DFT (r2SCAN) gives tetragonal Ti<sub>2</sub>CrCoIr<sub>2</sub>Ga<sub>2</sub> [No. 115] (remark: metallic, and in good metals electrons carry most of the heat) a B/G of 2.00, a speed of longitudinal sound waves of 5.42 km s⁻¹, a v<sub>t</sub> of 2.97 km s⁻¹, an average speed of sound of 3.31 km s⁻¹, a Debye temperature θ<sub>D</sub> of 410 K and a minimum lattice thermal conductivity of 1.1 W/m·K.

DFT (r2SCAN) gives Mg2AlB6 [Pbam] (remark: metallic, and in good metals electrons carry most of the heat) a B/G of 1.29, a speed of longitudinal sound waves of 11.1 km s⁻¹, a v<sub>t</sub> of 6.85 km s⁻¹, an average speed of sound of 7.56 km s⁻¹, a Debye temperature θ<sub>D</sub> of 1069 K and a minimum lattice thermal conductivity of 3.1 W/m·K.